Hg2Zn2SeTe3 (space group P-4m2)
functional: AK13
onset of strong absorption (10 per μm): 1.711 eV
reflectance at 589 nm: 29.42 %
refractive index at 589 nm: 3.180
extinction coefficient at 589 nm: 0.741
refractive index at 193 nm: 2.201
extinction coefficient at 193 nm: 1.804

Tl4CdHgSi2Te8 (space group P-42m)
functional: MVS
onset of strong absorption (10 per μm): 2.200 eV
reflectance at 589 nm: 32.70 %
refractive index at 589 nm: 3.627
refractive index at 193 nm: 1.527
extinction coefficient at 193 nm: 2.235